Calculated properties

* 1T-hafnium disulphide, Si<sub>Hf</sub> center: r²SCAN+rVV10 shortest Si–S separation, defect charge -2 2.38 Å, displacement of Si from the lattice site in charge state -2 0.01 Å
* cubic cadmium sulphide (No. 216), Si<sub>i</sub> center: DD-RSH-CAM shortest Si–S separation, defect charge 0 2.05 Å